Calculated properties

HSE06 + transition-state theory with a kT/h prefactor predicts that three-coordinated Si defect (2 × Si, 1 × O neighbors) near the interface of Si(001) with Al₂O₃ (0.6 Å into the Si from interface 2, the lower (001) face of Si against Al2O3, total charge 0, reaction: Si• + HCl → Si-Cl + H) (remark: one path at one site in one model; the released atom ends up bonded, not free; an end point may not be fully relaxed; more than one step, with one saddle converged; not checked against measurements) has a zero-point-corrected log10 of the reverse reaction rate in s⁻¹ at 125 °C of -3.4 and a zero-point-corrected log10 of the reverse reaction rate in s⁻¹ at 400 °C of 3.5.